According to PET-OMat-S (machine-learned potential), YAgSn2S4 [P2/m] has a volume per atom of 23.4 Å3/atom. According to DFT (PBEsol), triclinic Na2BeGeSe3S [P1, #1] (+1.5% biaxial strain in the (001) plane, other dimensions held) has a frequency of the lowest Γ-point optical mode (negative values denote imaginary frequencies) of 62.63 1/cm, a mean clamped-ion dielectric constant of 5.770 and a direction-averaged n(0) of 2.402. According to MACE-MPA-0 (machine-learned potential), hexagonal TiLi2 [P6/mmm, #191] (remark: without LO-TO splitting) has a highest phonon wavenumber at q = 0 (without LO–TO splitting) of 334 1/cm. At the DFT-LDA level, GaAl2P3 [P3m1] (at 4 GPa) shows a calculated smallest direct gap of 2.268 eV. At the PET-OMat-S (machine-learned potential) level, monoclinic ordered Ga0.25Al0.5In0.25As0.5P0.25Sb0.25 [Pm, #6] shows a volume per atom of 25.9 Å3/atom. According to DFT (r2SCAN), tetragonal BaYF5 [P4/mmm, #123] (-2.25% biaxial strain in the (001) plane, other dimensions held) has a static dielectric constant ε0 of 10.1. At the DFT (r2SCAN) level, tetragonal ordered ZnSe0.4Te0.6 [I-4m2, #119] shows a static dielectric constant ε0 of 10.3. At the HSE12 level, tetragonal Y4Ga2O [I4/mmm, #139] shows a calculated Eg of 0.00 eV. At the r2SCANh level, InAl3N4 [Pm] (on the lattice of GaAl3N4) shows a calculated smallest direct gap of 3.782 eV. According to DFT (r2SCAN), Ta5NbN6 [Imm2] has a volume per atom of 11.4 Å3/atom. According to PET-MAD-S 1.6 (machine-learned potential), tetragonal Li2BaP2 [I4/mmm, #139] has a bulk modulus of 46 GPa. According to hybrid DFT (HSE06), MgRhAgGa [F-43m] has a frequency of the lowest Γ-point optical mode (negative values denote imaginary frequencies) of 106.4 1/cm. At the MACE-MPA-0 (machine-learned potential) level, rhombohedral CsFeF6 [R-3m, #166] (remark: doubtful: it relaxed to a cell whose proportions differ from the given one's by over 8%) shows a frequency of the lowest Γ-point optical mode (negative values denote imaginary frequencies) of -44.85 1/cm. At the HISS level, BaRu2Sb2 [I4/mmm] (remark: without LO-TO splitting) shows a highest phonon wavenumber at q = 0 (without LO–TO splitting) of 258 1/cm. According to WC, CsCl-type ZrZn has a ΔHf of -0.25 eV per atom. At the hybrid DFT (HSE06) level, orthorhombic ordered LaIn1.5Ga0.5Al2 [Amm2, #38] shows a calculated Eg of 0.00 eV.